Simulation summary

According to r²SCAN, TiPtGa (space group P63/mmc) has a volume per atom of 15 Å³/atom.